Ru-Co compound Ru4Co [R-3m]
functional: PET-OMat-S (machine-learned potential)
ΔEf: 0.16 eV/atom